{"formula": "ZnO", "case": "Rh_Zn, neutral, 3 unpaired electrons", "xc": "HSE06", "separation between the rhodium atom and each of its 3 nearest oxygen atoms [Å]": 2.12, "spring constant along the Rh–O axis for each of the 3 nearest O atoms [eV/Å²]": 6.3, "distance between Rh and its 4th closest O neighbour [Å]": 2.14, "k_stretch(Rh–O) for the 4th nearest O [eV/Å²]": 5.5}